| formula | space group | case | functional | remark | energy of substitution [eV] |
|---|---|---|---|---|---|
| WMg3N4 | Pmn21 | vanadium dopant on a tungsten site, site fraction 1/4 | r2SCAN meta-GGA | - | 1.52 |
| ZnCd2MgTe4 | Pm | antimony dopant on a zinc site (Sb_Zn), site fraction 1/4 | DFT (PBEsol) | doubtful | 2.12 |
| beta-Li3TaO4 | C2/c | Sn substituting for Ta, 1 in 4 | r2SCAN+D3(BJ)-ATM | - | 7.54 |
| dititanium nitride | P-3m1 | carbon dopant on a nitrogen site (C_N), site fraction 1/9 | DFT-LDA | doubtful: it includes the strain energy of another functional's geometry | 2.86 |
| AgPd6Hf | P4/mmm | gold dopant on a silver site (Au_Ag), site fraction 1/4 | r2SCAN+SOC | doubtful: it includes the strain energy of another functional's geometry | -0.25 |
| Nb3Ti5C2N6 | Pm | antimony dopant on a niobium site (Sb_Nb) (next to 1 C and 5 N), site fraction 1/6 | BEEF-vdW | doubtful: it includes the strain energy of another functional's geometry | 6.02 |
| TiWHf2O8 | Pm | chlorine dopant on an oxygen site (Cl_O) (site 6 of 8), site fraction 1/16 | HSE06 hybrid DFT | doubtful: it includes the strain energy of another functional's geometry | 3.38 |
| Ag5Sc4Mg | P4/mmm | zirconium dopant on a scandium site (Zr_Sc) (site 2 of 2), site fraction 1/16 | PET-OMat-S (machine-learned potential) | - | 0.71 |
| NiTi3Ge2Si2 | Pm | silver dopant on a nickel site (Ag_Ni), site fraction 1/4 | OFR2 | doubtful: it includes the strain energy of another functional's geometry | 1.42 |
| PZT 50/50 | R3m | tantalum dopant on a titanium site (Ta_Ti), site fraction 1/4 | HSE06 hybrid DFT | doubtful: it includes the strain energy of another functional's geometry | 1.74 |
| A15 V3Sn | Pm-3n | Ti substituting for V, 1 in 24 | HSE06 hybrid DFT | - | 0.03 |
| BeLiSb | Cmc21 | mercury dopant on a lithium site (Hg_Li), site fraction 1/8 | HSE06 hybrid DFT | - | 2.99 |
| Zn2GeO4 | R-3 | Sb substituting for Ge, 1 in 6 | HSE06 hybrid DFT | doubtful: it includes the strain energy of another functional's geometry | 3.30 |
| CuScBaSe3 | P21/m | bromine dopant on a selenium site (Br_Se) (next to 1 Cu and 2 Sc), site fraction 1/12 | r2SCAN+rVV10 | - | 0.49 |
| AsTe2 | C2/m | chlorine dopant on a tellurium site (Cl_Te) (3-fold site), site fraction 1/24 | r2SCAN meta-GGA | doubtful: the cell's symmetry or starting geometry may have kept it from a lower structure | -1.16 |
| gamma-molybdenum monocarbide | P-6m2 | zinc dopant on a molybdenum site (Zn_Mo), site fraction 1/18 | rVV10 | doubtful: it includes the strain energy of another functional's geometry | 4.12 |